Relaxed structures from a DFT study of Al on La's site next to F on O's site in La2O3 (P-3m1); at a 6-fold site of O

They can include metastable forms, forms that only their symmetry keeps from distorting, and reference structures, such as a clean host or a free molecule. Many lattices were held, and may come from another functional. Learned potentials proposed many of the starting structures, and made any amorphous part.

A supercell with the defect (1 Al, 1 F, 27 La and 41 O atoms, charge +1), relaxed in r2SCAN:
70
Lattice="9.8381 -3.408 0 1.9676 -10.224 -6.127 -1.9676 10.224 -6.127" pbc="T T T"
O 9.847 -3.473 -12.164
La 5.888 -1.134 -10.789
La 7.913 -4.556 -10.739
La 1.952 -1.159 -10.732
La -0.005 2.213 -10.726
O 5.907 1.157 -10.159
O 9.807 -5.793 -10.011
O 3.95 -2.314 -10.03
O 7.834 -2.319 -10.046
O 2.003 1.116 -10.006
O 3.92 -4.611 -8.265
O 5.885 -1.113 -8.298
O -0.006 2.269 -8.273
O 3.934 2.309 -8.28
O 7.897 2.272 -8.336
O 9.404 -8.193 -8.156
O 6.331 -8.139 -8.209
O 7.882 -4.594 -8.242
O 1.904 -1.186 -8.216
La 9.815 -5.795 -7.661
La 5.885 -5.728 -7.678
La 3.926 -2.304 -7.658
La 7.858 -2.273 -7.653
La 5.911 1.156 -7.715
La 0.05 4.563 -7.677
La 3.963 4.613 -7.69
La 1.873 -5.727 -7.624
La 1.965 1.121 -7.639
O 4.093 -6.932 -6.205
O 1.869 -3.523 -6.205
O 3.917 0.034 -6.153
O 5.925 3.494 -6.185
O 3.929 6.999 -6.222
O 5.906 -3.388 -6.135
O 7.87 0.035 -6.144
O 1.951 3.469 -6.097
O -0.018 6.812 -6.117
O 5.603 -10.403 -6.012
O 10.13 -10.397 -5.993
F 7.843 -6.576 -6.01
O 9.815 -3.322 -6.003
La 5.878 -1.09 -4.752
La 3.916 2.322 -4.771
La 7.892 2.277 -4.776
La 1.943 -1.091 -4.651
La 5.857 -7.998 -4.63
La 9.909 -8.022 -4.647
La 3.982 -4.516 -4.622
La 7.883 -4.417 -4.587
La 0.004 2.291 -4.609
La 1.927 5.68 -4.605
O 5.893 1.196 -4.144
O 2.045 -5.675 -3.963
O 5.929 -5.675 -3.986
O 9.819 -5.696 -4.032
O 3.967 -2.224 -4.003
O 2.051 1.203 -3.955
O 3.92 4.531 -3.958
O 7.789 -2.148 -3.919
O -0.072 4.596 -3.905
O 1.953 -1.118 -2.255
Al 5.891 1.168 -2.336
O 3.973 -4.463 -2.19
O 7.884 -4.432 -2.189
O 0.052 2.24 -2.181
O 5.869 -0.619 -2.131
La 9.828 -5.643 -1.577
La 3.967 -2.142 -1.534
La 7.828 -2.116 -1.501
La 2.092 1.128 -1.516

A supercell with the defect (1 Al, 1 F, 27 La and 41 O atoms, charge +1), relaxed in HSE06:
70
Lattice="9.8381 -3.408 0 1.9676 -10.224 -6.127 -1.9676 10.224 -6.127" pbc="T T T"
O 9.84 -3.487 -12.119
La 5.877 -1.146 -10.769
La 7.93 -4.558 -10.726
La 1.95 -1.156 -10.731
La -0.014 2.199 -10.713
O 5.912 1.152 -10.155
O 9.81 -5.799 -10.015
O 3.944 -2.32 -10.022
O 7.828 -2.314 -10.036
O 2.007 1.116 -9.999
O 6.327 -8.13 -8.257
O 3.91 -4.614 -8.265
O 5.875 -1.117 -8.29
O -0.008 2.259 -8.272
O 3.936 2.311 -8.268
O 7.901 2.267 -8.328
O 9.398 -8.195 -8.201
O 7.887 -4.59 -8.247
O 1.897 -1.189 -8.219
La 9.813 -5.808 -7.678
La 5.881 -5.72 -7.694
La 3.915 -2.306 -7.665
La 7.854 -2.27 -7.656
La 5.914 1.151 -7.72
La 0.057 4.552 -7.678
La 3.974 4.617 -7.693
La 1.853 -5.729 -7.633
La 1.967 1.114 -7.643
O 3.929 7.071 -6.253
O 4.16 -6.956 -6.212
O 1.821 -3.554 -6.225
O 3.892 0.026 -6.158
O 7.862 0.03 -6.156
O 5.928 3.519 -6.194
O 5.899 -3.389 -6.128
O 1.94 3.469 -6.088
O -0.023 6.794 -6.105
O 5.593 -10.423 -6.021
O 10.164 -10.399 -6.011
F 7.839 -6.552 -6.015
O 9.815 -3.311 -5.971
La 5.869 -1.094 -4.752
La 3.906 2.332 -4.77
La 7.894 2.274 -4.783
La 5.854 -7.991 -4.604
La 9.924 -8.023 -4.621
La 3.994 -4.516 -4.596
La 7.889 -4.411 -4.573
La 1.935 -1.077 -4.632
La 0.002 2.282 -4.598
La 1.906 5.673 -4.59
O 5.884 1.198 -4.187
O 2.056 -5.683 -3.953
O 5.932 -5.67 -3.963
O 9.818 -5.699 -4.017
O 3.954 -2.231 -4.006
O 2.054 1.206 -3.951
O 3.914 4.545 -3.971
O 7.78 -2.147 -3.92
O -0.08 4.591 -3.905
Al 5.883 1.173 -2.379
O 3.978 -4.466 -2.182
O 7.888 -4.425 -2.187
O 1.945 -1.112 -2.25
O 5.859 -0.614 -2.174
O 0.057 2.234 -2.181
La 9.824 -5.644 -1.579
La 3.966 -2.136 -1.538
La 7.816 -2.103 -1.511
La 2.106 1.135 -1.524

A supercell with the defect (1 Al, 1 F, 27 La and 41 O atoms, charge +1), relaxed in PBEsol:
70
Lattice="9.8381 -3.408 0 1.9676 -10.224 -6.127 -1.9676 10.224 -6.127" pbc="T T T"
O 9.839 -3.491 -12.096
La 5.875 -1.147 -10.763
La 7.935 -4.557 -10.726
La 1.947 -1.155 -10.733
La -0.016 2.195 -10.716
O 5.912 1.151 -10.143
O 9.81 -5.801 -10.013
O 3.943 -2.318 -10.019
O 7.825 -2.31 -10.032
O 2.008 1.118 -9.996
O 6.315 -8.122 -8.276
O 3.908 -4.614 -8.27
O 7.889 -4.587 -8.253
O 5.872 -1.12 -8.287
O -0.007 2.254 -8.274
O 3.937 2.313 -8.266
O 7.904 2.267 -8.33
O 9.411 -8.194 -8.217
O 1.894 -1.19 -8.224
La 9.812 -5.814 -7.678
La 5.882 -5.719 -7.694
La 3.909 -2.308 -7.662
La 7.853 -2.269 -7.653
La 5.916 1.151 -7.715
La 0.058 4.547 -7.675
La 3.979 4.621 -7.688
La 1.853 -5.728 -7.633
La 1.97 1.11 -7.642
O 3.928 7.085 -6.262
O 4.175 -6.957 -6.21
O 1.812 -3.56 -6.234
O 3.882 0.021 -6.16
O 7.869 0.028 -6.164
O 5.933 3.528 -6.202
O 5.896 -3.393 -6.124
O 1.939 3.469 -6.082
O -0.024 6.791 -6.097
O 5.588 -10.418 -6.025
O 10.162 -10.399 -6.008
F 7.833 -6.547 -6.02
O 9.816 -3.312 -5.957
La 5.865 -1.1 -4.762
La 3.901 2.336 -4.776
La 7.899 2.274 -4.788
La 5.854 -7.985 -4.599
La 9.927 -8.024 -4.617
La 3.997 -4.518 -4.595
La 7.892 -4.412 -4.577
La 1.933 -1.073 -4.632
La 0.003 2.28 -4.599
La 1.903 5.672 -4.589
O 5.883 1.195 -4.21
O 2.056 -5.685 -3.951
O 5.935 -5.668 -3.953
O 9.82 -5.701 -4.01
O 3.951 -2.234 -4.005
O 3.915 4.549 -3.972
O 7.78 -2.147 -3.923
O 2.053 1.206 -3.948
O -0.078 4.586 -3.903
Al 5.882 1.17 -2.39
O 3.978 -4.467 -2.185
O 7.892 -4.419 -2.189
O 1.945 -1.108 -2.249
O 5.856 -0.629 -2.19
O 0.056 2.234 -2.179
La 9.823 -5.646 -1.578
La 3.966 -2.138 -1.539
La 7.809 -2.099 -1.515
La 2.112 1.14 -1.524

A supercell with the defect (1 Al, 1 F, 27 La and 41 O atoms, charge +1), relaxed in RPBE:
70
Lattice="9.8381 -3.408 0 1.9676 -10.224 -6.127 -1.9676 10.224 -6.127" pbc="T T T"
O 9.842 -3.478 -12.158
La 5.886 -1.131 -10.798
La 7.917 -4.558 -10.741
La 1.953 -1.158 -10.739
La -0.01 2.212 -10.73
O 5.906 1.157 -10.17
O 9.81 -5.797 -10.014
O 3.95 -2.316 -10.038
O 7.829 -2.321 -10.05
O 1.999 1.118 -10.012
O 3.92 -4.608 -8.266
O 5.883 -1.11 -8.301
O -0.009 2.268 -8.273
O 3.933 2.31 -8.282
O 7.897 2.269 -8.339
O 6.322 -8.133 -8.191
O 7.885 -4.593 -8.239
O 1.907 -1.182 -8.22
O 9.416 -8.189 -8.135
La 9.821 -5.795 -7.664
La 5.883 -5.725 -7.681
La 3.925 -2.302 -7.661
La 7.855 -2.273 -7.655
La 5.91 1.157 -7.721
La 0.051 4.561 -7.679
La 3.965 4.615 -7.691
La 1.876 -5.727 -7.621
La 1.965 1.122 -7.642
O 4.097 -6.928 -6.208
O 1.872 -3.519 -6.208
O 3.914 0.036 -6.153
O 5.925 3.497 -6.189
O 3.93 6.998 -6.228
O 5.905 -3.382 -6.135
O 7.868 0.035 -6.144
O 1.949 3.467 -6.097
O -0.019 6.805 -6.119
O 5.611 -10.401 -6.012
O 10.124 -10.392 -5.991
F 7.844 -6.591 -6.009
O 9.818 -3.32 -5.996
La 5.878 -1.09 -4.752
La 3.915 2.322 -4.773
La 7.896 2.274 -4.781
La 9.911 -8.024 -4.652
La 5.855 -7.996 -4.634
La 3.985 -4.514 -4.623
La 7.887 -4.414 -4.587
La 1.943 -1.089 -4.65
La 0.005 2.289 -4.609
La 1.927 5.678 -4.608
O 5.893 1.197 -4.143
O 2.049 -5.677 -3.968
O 5.93 -5.672 -3.987
O 9.822 -5.697 -4.032
O 3.968 -2.223 -4
O 2.054 1.205 -3.951
O 3.921 4.531 -3.962
O 7.787 -2.148 -3.919
O -0.072 4.594 -3.903
Al 5.892 1.169 -2.318
O 3.973 -4.464 -2.188
O 7.887 -4.432 -2.19
O 1.952 -1.118 -2.248
O 0.053 2.238 -2.174
O 5.871 -0.631 -2.111
La 9.828 -5.645 -1.578
La 3.968 -2.145 -1.532
La 7.827 -2.119 -1.499
La 2.094 1.13 -1.514
